FeCo3Al2 in P4/mmm, (110) surface by RPBE => E_surf 2.0 J/m²
Ag15CuCd8Si8S32 in P1, (01-1)-oriented surface by r²SCAN => E_surf 0.3 J/m²
Sc2AgSi2 in P4/mbm, (211) surface by r²SCAN => E_surf 1.4 J/m²
Ti11Co4Ga9 in Cmmm, (130)-oriented surface by r²SCAN => E_surf 2.0 J/m²
Hg3BeS4 in I-42m, (110)-oriented surface by r²SCAN => E_surf 0.3 J/m²
Fe5Ni6Ge in Immm, (123)-oriented surface by r²SCAN => E_surf 2.0 J/m²
ordered Sr0.5Ca0.5TiO3 in Pmc21, (210)-oriented surface by r²SCAN => E_surf 1.2 J/m²
KCaNb2O6 in Cmmm, (130)-oriented surface by r2SCAN+rVV10 => E_surf 1.3 J/m²
Zr5In2C3 in R-3m, (0001)-oriented surface by r²SCAN => E_surf 1.7 J/m²
Ba2ZnS3 in Pnma, (013)-oriented surface by r²SCAN => E_surf 0.4 J/m²
AgSn2Se3 in Immm, (112)-oriented surface by r2SCAN+rVV10 => E_surf 0.5 J/m²
211 MAX phase vanadium aluminium carbide, (10-10)-oriented surface by r²SCAN => E_surf 2.3 J/m²
Mg16Hf7NbO32 in C2/m, (001)-oriented surface by r²SCAN => E_surf 0.8 J/m²
diboron trioxide-II, (310)-oriented surface by r²SCAN => E_surf 0.8 J/m² [measured: B2O3 (phase not stated): mean surface energy 0.096 J/m² (solid)]
Ta4NiB in P4/mcc, (201)-oriented surface, no spin by r²SCAN => E_surf 3.2 J/m²
Mg11Zn24SnO36 in Fmm2, (010)-oriented surface by r²SCAN => E_surf 1.0 J/m²
tetragonal mercury monoxide, (101)-oriented surface by r²SCAN (remark: perhaps lowered by a distortion) => E_surf 0.2 J/m²
Y3MoO6 in R-3, (0001)-oriented surface by r²SCAN => E_surf 1.4 J/m²
SrMn2P2 in I4/mmm, (001) surface by r²SCAN (remark: may be polar) => E_surf 1.3 J/m²
Mg4Mn5Te3O18 in C2/c, (10-1)-oriented surface by r2SCAN+U => E_surf 1.0 J/m²
LuTa3O9 in P21/m, (10-2) surface by r²SCAN => E_surf 0.9 J/m²
Ba2CuScO4 in P4/mmm, (101)-oriented surface by r2SCAN+rVV10 => E_surf 1.1 J/m²
Pd4B in C2/c, (110) surface by r²SCAN => E_surf 1.6 J/m²
ordered Mg0.75Zn0.25Te in Pmn21, (010)-oriented surface by r²SCAN => E_surf 0.3 J/m²